Computed values

When an O atom (bonded to 3 Ga; 3.74 Å from the defect) at interstitial H (charge -1; as a hydroxyl; nearest metals Ga at 2.4 Å, In at 2.4 Å, Zn at 2.4 Å, In at 2.7 Å and Ga at 3.4 Å) in non-crystalline InGaZnO4 formed by cooling at 3 kelvin per picosecond is calculated with r2SCAN meta-GGA (remark: such values missed their lab check; a learned potential made the glass; metals trap two of the electrons, and in HSE06 such forms are almost never as stable as charge +1; includes a lasting rearrangement of the glass), the quadrupole coupling C_Q of ¹⁷O is 4.70 MHz and the field-gradient asymmetry η is 0.50.